First-principles data

formula; symmetry; method; result
TbSeI; Pmmn; r²SCAN+rVV10; "nearest neighbours (Tb–Se) 2.84 Å; nearest neighbours (Tb–I) 3.04 Å"
orthorhombic Sr3WN4; Pbca, orthorhombic; r2SCAN; "nearest neighbours (W–N) 1.86 Å; nearest neighbours (Sr–N) 2.51 Å"
NbFeRh14; P4/mmm; r2SCAN; "nearest neighbours (Rh–Rh) 2.68 Å; nearest neighbours (Fe–Rh) 2.69 Å; nearest neighbours (Nb–Rh) 2.70 Å"
CaIn2F6; C2/c; r2SCAN; "nearest neighbours (In–F) 2.11 Å; nearest neighbours (Ca–F) 2.25 Å"
orthorhombic Pt3Cu2Al; Cmmm, orthorhombic; r2SCAN; "nearest neighbours (Pt–Al) 2.58 Å; nearest neighbours (Pt–Cu) 2.60 Å"
MnTeBr; Pmmn; r²SCAN+rVV10; "nearest neighbours (Mn–Br) 2.54 Å; nearest neighbours (Mn–Te) 2.77 Å"
cubic ScZrIrAg; F-43m, cubic; r2SCAN; "nearest neighbours (Sc–Ag) 2.88 Å; nearest neighbours (Sc–Ir) 2.88 Å; nearest neighbours (Zr–Ir) 2.88 Å"
ScPuO4; R-3m; r²SCAN+U; "nearest neighbours (Pu–O) 2.09 Å; nearest neighbours (Sc–O) 2.13 Å"
trigonal PtCuAg; P3m1, trigonal; r2SCAN; "nearest neighbours (Pt–Cu) 2.63 Å; nearest neighbours (Cu–Ag) 2.69 Å"
Zn2NiV3O8; C2; r²SCAN+U; "nearest neighbours (V–O) 1.93 Å; nearest neighbours (Zn–O) 1.94 Å; nearest neighbours (Ni–O) 2.05 Å"
rhombohedral Zr3VS8; R-3m, rhombohedral; r²SCAN+rVV10; "nearest neighbours (V–S) 2.43 Å; nearest neighbours (Zr–S) 2.54 Å"
SrCu3Sn2; C2/m; r2SCAN; "nearest neighbours (Cu–Cu) 2.37 Å; nearest neighbours (Cu–Sn) 2.55 Å; nearest neighbours (Sr–Cu) 3.18 Å"
orthorhombic Cd3AsCl3; Pnma, orthorhombic; r²SCAN+rVV10; "nearest neighbours (Cd–As) 2.52 Å; nearest neighbours (Cd–Cl) 2.52 Å"
monoclinic La2CuPdO6; P21/c, monoclinic; r²SCAN+U; "nearest neighbours (Cu–O) 1.98 Å; nearest neighbours (Pd–O) 2.01 Å; nearest neighbours (La–O) 2.38 Å"
tetragonal Gd2Cu2O2SeS; P4mm, tetragonal; r2SCAN; "nearest neighbours (Gd–O) 2.26 Å; nearest neighbours (Cu–S) 2.36 Å; nearest neighbours (Cu–Se) 2.53 Å"
tetragonal BaAg2O4; I41/a, tetragonal; r2SCAN; "nearest neighbours (Ag–O) 2.00 Å; nearest neighbours (Ba–O) 2.72 Å"
orthorhombic ScAu; Pnma, orthorhombic; r2SCAN; nearest neighbours (Sc–Au) 2.82 Å
K4La3ScS8; R-3m; r²SCAN+rVV10; "nearest neighbours (Sc–S) 2.69 Å; nearest neighbours (La–S) 2.87 Å; nearest neighbours (K–S) 3.17 Å"
monoclinic Hf5O2N5; C2/m, monoclinic; r2SCAN; "nearest neighbours (Hf–O) 2.11 Å; nearest neighbours (Hf–N) 2.15 Å"
rhombohedral CaCu9In2; R-3m, rhombohedral; r2SCAN; "nearest neighbours (Cu–Cu) 2.46 Å; nearest neighbours (Cu–In) 2.85 Å; nearest neighbours (Ca–Cu) 2.90 Å"
ScZr2As; Cmcm; r2SCAN; "nearest neighbours (Zr–As) 2.75 Å; nearest neighbours (Sc–As) 2.83 Å"
monoclinic Lu4Po3S4; C2/m, monoclinic; r²SCAN+rVV10; "nearest neighbours (Lu–S) 2.61 Å; nearest neighbours (Po–Po) 3.01 Å; nearest neighbours (Lu–Po) 3.11 Å"
orthorhombic CdBi2; Pnnm, orthorhombic; r²SCAN+rVV10; nearest neighbours (Cd–Bi) 2.96 Å
monoclinic Sr3BiV3O12; C2/m, monoclinic; r2SCAN; "nearest neighbours (V–O) 1.64 Å; nearest neighbours (Sr–O) 2.36 Å; nearest neighbours (Bi–O) 2.40 Å"